Computed values

1. Hf5N4 (space group R-3m), Zr substituting for Hf (site 1 of 3), 1 in 20: r2SCAN density of electronic states g(E) within roughly 0.4 eV on either side of the Fermi level 0.404 states/eV per atom